Simulation summary

According to transition-state theory on HSE06-D3(BJ)//r2SCAN+rVV10, the reaction SiH3CH3(g) + H* → SiH2CH3* + H2(g) (exchange with a surface group; the two bonds swap partners) at a surface Sn atom next to Ge on H-covered Ge(001)-2×1 (cell cross-section 2.56 nm² parallel to the surface) (remark: not checked against measurements; a lower path may exist) has a log10 of the rate of crossing the barrier in s⁻¹ (from the gas at 1 Torr, per free site, 300 °C) of -13.4, a log10 of the rate of crossing the barrier in s⁻¹ (from the gas at 1 Torr, per free site, 400 °C) of -11.0, a log10 of the rate of crossing the barrier in s⁻¹ (from the gas at 1 Torr, per free site, 500 °C) of -9.2, a log10 of the rate constant of crossing the barrier in s⁻¹ (from the adsorbed state, 300 °C) of -6.1, a log10 of the rate constant of crossing the barrier in s⁻¹ (from the adsorbed state, 400 °C) of -3.3 and a log10 of the rate constant of crossing the barrier in s⁻¹ (from the adsorbed state, 500 °C) of -1.3.
According to HSE06 on r2SCAN geometries, a Zn atom (bonded to 4 O; 2.47 Å from the defect) at interstitial H (charge -1; as a hydroxyl; nearest metals Zn at 2.4 Å, Zn at 2.5 Å, Zn at 2.8 Å, Zn at 2.8 Å and Zn at 2.8 Å) in amorphous In-Zn oxide (In:Zn = 1:1) (remark: such values missed their lab check; a learned potential made the glass; it may ionize in a larger cell; metals trap two of the electrons, and in HSE06 such forms are almost never as stable as charge +1) has a quadrupole coupling C_Q of ⁶⁷Zn of 25.0 MHz.
At the ωB97M-V//ωB97X-D3(BJ) level, gaseous CoCp(C4H6)⁻ (rearranged, anion of: (butadiene)(cyclopentadienyl)cobalt) (remark: a ground state's spin is unsure) shows a ground-state spin multiplicity of 2.
At the HSE06 on r2SCAN geometries level, an O atom (bonded to 2 In and 2 Zn at 1.98 to 2.23 Å) in In-Zn-O in the amorphous phase (In:Zn at. ratio 1:2) (undefected host, quenched structure no. 6) (remark: such values missed their lab check; a learned potential made the glass) shows a quadrupole coupling C_Q of ¹⁷O of 4.63 MHz.